First-principles data

According to TASK, the H interstitial at Si3N4/polar Al0.25Ga0.75N interfaces (1.2 Å into the Al0.25Ga0.75N from interface 1, the metal face, (0001), of Al0.25Ga0.75N against Si3N4, bonded to 1 N at charge +1, bonded to 2 Al + 1 Ga at charge -1) (remark: one site in one model; a metastable level in HSE06; the H stays a proton, with its electrons on the stack's own atoms; its depth differs with its charge; the same calculation in HSE06 missed its lab check) has a (0/-1) charge transition level above the VBM of Al0.25Ga0.75N of 1.71 eV.